Computed values

Zr2Pt2GaBi (space group I-42d, tetragonal), Te-on-Bi substitution (Te_{Bi}), at the defect's most favorable μ limit | r2SCAN with HSE06 band edges (remark: further charges may be stable) | formation energy ΔEf with the Fermi level at the center of the bandgap 0.34 eV